Calculated properties

- Ag2HgSiS4 in I-42m, #121, Sb_Hg, 1/4 substitution: DFT-PBEsol calculated energy separation between the highest filled and lowest empty states 0.000 eV
- Heusler TiCo2Al in Fm-3m, #225, Hf_Co, 1/16 substitution: r2SCAN+rVV10 (remark: doubtful) substitution energy 2.89 eV
- TiV in P4/nmm, #129, (001) slab, 19.3 Å thick film: DFT-r2SCAN calculated Eg 0.00 eV
- Sc2Cr2CSi2 in C2/m: SevenNet-0 (machine-learned potential) mean atomic volume 14.3 Å³ per atom
- A-type gadolinium oxide, (11-20) slab, 7.4 Å thick film: DFT-PBEsol electron affinity (EA) 1.72 eV [experiment: Gd2O3 (Ia-3): electron affinity 2.5 eV]
- Ru5Ir in P-62m, neutral Ru-on-Ir antisite, 36-atom cell, Ir-rich: PET-MAD-S 1.6 (machine-learned potential) formation enthalpy 0.25 eV
- RbNaO in P4/nmm, #129, (100) slab, 4.0 Å thick film: DFT-PBEsol electron affinity (EA) 1.22 eV
- Ba3Mg2As4 in C2/m, #12, (010) slab, 6.8 Å thick film: HSEsol electron affinity (EA) 3.02 eV
- WMo6 in I4/mmm, #139, Nb_Mo (site 3 of 3), 3.33% Nb doping: DFT-r2SCAN DOS within ~0.4 eV of EF 0.545 states/eV per atom
- Cu2MoCl6, V_Cu^0 in a sheet, 36-atom supercell, referenced to the pure elements: WC (remark: doubtful: it includes the strain energy of another functional's geometry) formation enthalpy -0.08 eV
- CdAl4P4S in Cm: DFT-r2SCAN lattice parameter along the a axis 6.750 Å, unit-cell parameter b 3.900 Å, unit-cell edge length c 16.30 Å, density ρ 2.940 g/cm3, average distance from each atom to its closest neighbor 2.366 Å, average distance from P to its 4 nearest neighbors 2.384 Å
- GaAl3P2As2 in P3m1, #156, (11-20) slab, 3.9 Å thick film: DFT-r2SCAN calculated lowest direct bandgap 2.506 eV
- Mg3CdZn2O6 in P-4m2: HISS calculated max. energy gap near EF 3.369 eV, calculated energy separation between the highest filled and lowest empty states 3.369 eV
- Ba2ZnO3 in C2/c, #15: WC (remark: doubtful: it includes the strain energy of another functional's geometry) formation energy per atom -2.45 eV per atom
- Sc2Ti2Sn2N in I4/mmm, #139, (001) slab, 7.4 Å thick film: TASK DOS within ~0.2 eV of EF 0.628 states/eV per atom
- MgCdHg3S5 in R3m, Br substituting for S (next to 1 Cd and 3 Hg), 1 in 20: DFT-HSE06 (remark: doubtful) substitution energy 0.32 eV
- Zr2TiAl3 in P63/mmc, neutral Zr-on-Al antisite, 36-atom cell, from the pure elements: DFT-r2SCAN formation enthalpy 1.47 eV
- Mg3HfNi4 in P4/mmm, #123, (110) slab, 6.5 Å thick film: DFT-PBEsol calculated Eg 0.00 eV
- InAl3As2Sb2 in R3m, #160, (11-20) slab, 6.4 Å thick film: DFT-HSE06 average distance from each atom to its closest neighbor 2.549 Å, vertical distance between the film's topmost and bottommost nuclei 4.905 Å, min. internuclear distance 2.427 Å
- V2Al2B in Amm2: DFT-r2SCAN (remark: doubtful: the cell and its end members may not have kept one structure) ΔH_mix relative to V2B3 (Cmcm) and V2Al3 (Cmcm) 274.3 meV/atom
- ScMnRh2 in Fm-3m, (110) surface, 6.5 Å film: DFT-PBEsol average distance from each atom to its closest neighbor 2.607 Å, vertical distance between the film's topmost and bottommost nuclei 4.619 Å, min. internuclear distance 2.549 Å
- YSc3Cu4 in P4/mmm, #123, Nb_Sc (site 3 of 3), 1/12 substitution: DFT-HSE06 (remark: doubtful: the average over energy may be far from the value at the Fermi level itself, and can even change the other way) DOS within ~0.4 eV of EF 0.562 states/eV per atom
- Cu2ZnSiS4 (copper zinc silicon sulfide) in Pmn2_1, #31, Sc_Zn, 1/4 substitution: evGW0@r2SCAN calculated max. energy gap near EF 1.787 eV [experiment: undoped Cu2ZnSiS4 (wurtz-stannite, Pmn21): band gap 3.1 eV (indirect, E parallel to c, extrapolated to 0 K)]
- Cr2Rh5 in C2/c, #15, (001) slab, 16.9 Å thick film: DFT-r2SCAN (remark: doubtful) average distance from each atom to its closest neighbor 2.567 Å, vertical distance between the film's topmost and bottommost nuclei 16.65 Å, min. internuclear distance 2.477 Å